Computed values

orthorhombic CdHg2ZnTe4 in Amm2, orthorhombic
functional: rev-vdW-DF2
formation enthalpy: -0.22 eV/atom

trigonal CsPtO6I in P312, trigonal
functional: PBEsol
remark: without LO-TO splitting
highest phonon wavenumber at q = 0 (without LO–TO splitting): 640 cm-1

monoclinic Ga2Al2As3Sb in C2, monoclinic
functional: GFN1-xTB (tight binding)
shear modulus (VRH average): 24.91 GPa
Young's modulus (Voigt–Reuss–Hill average): 65.77 GPa
Poisson's ratio (Voigt–Reuss–Hill average): 0.320
HV (empirical estimate): 3.762 GPa
polycrystalline longitudinal sound velocity: 4.477 km s⁻¹
polycrystalline transverse sound velocity: 2.303 km s⁻¹

hexagonal AuZn5 in P-62m, hexagonal, ε_biax = -1.5% in the (0001) plane
functional: r2SCAN
cell parameter a: 4.715 Å
cell parameter along the c axis: 4.456 Å
theoretical density: 10.14 g/cm³
mean NN distance: 2.704 Å
smallest first-neighbour distance of zinc: 2.690 Å
first-shell Zn bond distance (max.): 2.788 Å

cubic Au3AsSe4 in P-43m, cubic
functional: r2SCAN
remark: without LO-TO splitting
highest phonon wavenumber at q = 0 (without LO–TO splitting): 146 cm-1

rhombohedral Ta4Mo3 in R-3m, rhombohedral
functional: MACE-MPA-0 (machine-learned potential)
average volume per atom: 16.9 Å³/atom

Na2GeClBr3 in Immm
functional: r2SCAN
electron effective mass: 0.17 m_e

hexagonal CuAg3 in P-6m2, hexagonal
functional: PBEsol
formation enthalpy: 0.08 eV/atom

TiIr2Ga in I4/mmm
functional: MACE-MPA-0 (machine-learned potential)
average volume per atom: 14.6 Å³/atom

orthorhombic La2Al3Sn in Pmm2, orthorhombic
functional: HSE06
formation enthalpy: -0.68 eV/atom

cubic PbPo in F-43m, cubic
functional: PBEsol
remark: doubtful: the gap is so narrow that the bands may be crossed or inverted
computed E_gap: 0.12 eV

CuCdGaS3 in Cm, -3% biaxial strain in the (001) plane
functional: HSE06
average volume per atom: 20.4 Å³/atom